Calculated properties

Mo_2 on F-terminated Si(100)-(2×1), one F per dimer atom, minimum-energy geometry found, adsorbate–surface reaction allowed
functional: HSE06+D3(BJ)//r2SCAN+rVV10
remark: the same calculation in r2SCAN+rVV10 missed its lab check; an atom lies within the surface; includes the cost of raising sunken adatoms to the surface; it reacts with the surface, and a lower structure may well be missing
binding energy per atom relative to isolated adatoms (positive = bound): 0.71 eV

W_5 cluster on α-cristobalite SiO2(101) (4.9 NH2/nm²), most stable configuration found, no reaction with the surface
functional: rev-vdW-DF2
remark: the same calculation in r2SCAN+rVV10 missed its lab check; may include a change of the surface itself; rests on an intact structure that is metastable against reacting with the surface; a cluster reacted with the surface in this method; the surface is metastable, as it has a lower form
binding energy per atom relative to isolated adatoms (positive = bound): 3.97 eV
energy to remove one atom from the cluster as an isolated adatom: 5.41 eV
formation energy per atom with respect to bulk metal: 3.53 eV
binding energy per atom relative to free atoms (positive = bound): 5.20 eV
fragmentation energy into adsorbed clusters of 3 and 2 atoms: 5.83 eV

a 2-atom Ag cluster on bare TiN(100), lowest form found, unreacted with the surface
functional: GGA-PBEsol
remark: the same calculation in r2SCAN+rVV10 missed its lab check
binding energy per atom relative to isolated adatoms (positive = bound): 0.22 eV
energy to remove one atom from the cluster as an isolated adatom: 0.44 eV
formation energy per atom with respect to bulk metal: 1.40 eV
binding energy per atom relative to free atoms (positive = bound): 1.68 eV